First-principles data

We ran optB88-vdW on InGaAl5PAs6 (Cm) and found that its mixing enthalpy with respect to P1 In2Al5PAs6 and P1 Ga2Al5PAs6 is 1.992 meV/atom.